Calculated properties

La₂IrAu₃Ga₄ (P-4m2) by r²SCAN -> 5d orbital population per Au atom (occupied states) 9.5, EF-referenced center of mass of the occupied Au 5d partial DOS -5.38 eV, 4s orbital population per Ga atom (occupied states) 1.2, EF-referenced center of mass of the occupied Ga 4s partial DOS -6.74 eV, 4p orbital population per Ga atom (occupied states) 2.3, EF-referenced center of mass of the occupied Ga 4p partial DOS -3.19 eV